Calculated properties

Calculations on fluorite-type CoSi₂ in Fm3̄m, No. 225 (spin-orbit: if heavy) with linear response in r²SCAN yield an electron-phonon coupling λ of 0.39.
Calculations on the (01-2) surface of La4As2O4S5 in P1 with r²SCAN+rVV10 yield a surface energy of 0.75 J/m².
With a learned potential, quasi-harmonic to first order, on a structure that the potential relaxed and DFT didn't, we obtain for Ni₆Li₁₃Ge₅O₂₁F₃ in Cm, No. 8 a mean linear thermal expansion at 300 K by a learned potential of 14.5 10⁻⁶/K, a mean linear thermal expansion from 300 to 1000 K by a learned potential of 17.1 10⁻⁶/K, a mean Grüneisen parameter at 300 K by a learned potential of 1.51 and a thermal pressure coefficient at 300 K by a learned potential of 5.47 MPa/K.
With r2SCAN, we obtain for Sn2Bi in R-3m a shear modulus of 18 GPa and a Young's modulus of 45 GPa.